Computed values

* GaN(10-10) surface without adsorbates, recoil ejection of Ga from the surface, Ga atom 0.82 Å below the topmost atom, with 4 Ga-N bonds to the surface, recoil along the outward surface normal, 0.99 nm² cell, 0 K: r2SCAN mean d_Ga-N to the surface prior to the kick 1.94 angstrom, initial Bader charge of the Ga recoil atom 1.62 e, average net atomic charge (Bader) per N atom bonded to it before the recoil is applied -1.56 e